{"compound": "Sc2SbAsO6", "space_group": "R3m, rhombohedral", "system": "ε_biax = +1.6% in the (10-10) plane", "method": "HSE06", "wavenumber of the lowest-lying optical phonon at the Brillouin zone centre (negative if imaginary) [cm^-1]": 72.22}
{"compound": "Ge2MnSe4", "space_group": "R-3m, rhombohedral", "system": "under 2 GPa", "method": "rVV10", "wavenumber of the lowest-lying optical phonon at the Brillouin zone centre (negative if imaginary) [cm^-1]": 38.55}
{"compound": "BrF5", "space_group": "Cmc21", "method": "rVV10", "remark": "doubtful: it relaxed to a cell whose proportions differ from the given one's by over 8%", "wavenumber of the lowest-lying optical phonon at the Brillouin zone centre (negative if imaginary) [cm^-1]": -38.33}
{"compound": "MoCr2Nb2Ta", "space_group": "Cmmm, orthorhombic", "system": "ε_biax = +2.4% in the (010) plane", "method": "CHGNet 0.3.0 (machine-learned potential)", "wavenumber of the lowest-lying optical phonon at the Brillouin zone centre (negative if imaginary) [cm^-1]": 35.47}